compound & symmetry & functional & ratio of absorption cross-section to particle volume for a small sphere suspended in water at wavelengths of 400 to 700 nm [μm²/μm³] & ratio of absorption cross-section to particle volume for a small sphere suspended in water at wavelengths of 700 to 1350 nm [μm²/μm³] \\
\hline
Zr2V3Rh & R-3m & r²SCAN & 13 & 2.8 \\